- metathesis reaction RuCl4 + AlI3 → RuCl3I + AlClI2 in the gas phase: ωB97X-D3(BJ) (remark: a ground state's spin is unsure) Ru-I distance (new bond in the first product) 2.47 Å, Ru-I Mayer bond order (new bond in the first product) 1.24, Hirshfeld charge on the Ru in the first product 0.44 e